Calculated properties

GFN1-xTB (tight binding) predicts that trigonal Ga1 In1 N2 (P3m1) (+1% biaxial strain in the (0001) plane) has a strain-induced change in total energy of 1.544 meV atom⁻¹ and a mean in-plane normal stress in the tension-positive convention of 1.585 GPa.
DFT-PBE predicts that tetragonal Al4 Ba1 Si3 (P4/mmm) has a ΔE<sub>f</sub> of -0.1 eV atom⁻¹.
HSE06@PBE predicts that monoclinic Ge3 N8 Si3 (Pm) (+0.8% biaxial strain in the (001) plane) has a theoretical bandgap of 4.7 eV.
PBE+U gives Hf2ZrO6 (Immm) a theoretical direct band gap of 3.490 eV.
DFT (LDA) predicts that tetragonal Br2 Cl1 Cs1 Pb1 (P4/mmm) has an average volume per atom of 38 Å³/atom.
DFT (LDA) predicts that hexagonal As1 In3 P2 (P6<sub>3</sub>mc) has a Voigt–Reuss–Hill shear modulus of 31.42 GPa, a Hill Young's modulus E<sub>H</sub> of 81.51 GPa, a relative energy taking the P3m1 atomic ordering with 33% unlike-species pairs as zero of 0.043 meV atom⁻¹, a VRH Poisson's ratio of 0.297 and a Vickers hardness (empirical model) of 4.745 GPa.
PBE+U gives hexagonal Gd2 Si3 Zn6 (P-62m) a total magnetic moment per atom of 0.0 μ_B/atom.
optB86b-vdW predicts that tetragonal Au2 Mn1 (I4/mmm) (+2.4% biaxial strain in the (001) plane) has an average DOS within approximately ±0.2 eV of the Fermi level of 0.355 states/eV per atom, an average band velocity magnitude at E<sub>F</sub> of 7.415 10⁵ m/s, a spin polarization P close to the Fermi level of -11.04 %, a largest local spin magnetic moment μ<sub>spin</sub> of 3.806 μ_B, a strain-induced change in total energy of 7.393 meV atom⁻¹ and a mean in-plane normal stress in the tension-positive convention of 3.165 GPa. In experiments on unstrained Au2 Mn1 (tetragonal, I4/mmm), the ordered moment is 3.04 μB (for Mn, 290 K).